DFT results

compound & method & remark & shortest bond from adsorbate W to surface Si [Å] & shortest bond from adsorbate W to surface W [Å] & shortest bond from adsorbate Br to surface Si [Å] & longest W-Br bond length within the adsorbate [Å] \\
\hline
WBr4 adspecies on the Si termination of tetragonal WSi2(112) & rev-vdW-DF2 & the surface itself rearranges & 2.52 & 2.68 & 2.37 & 2.85 \\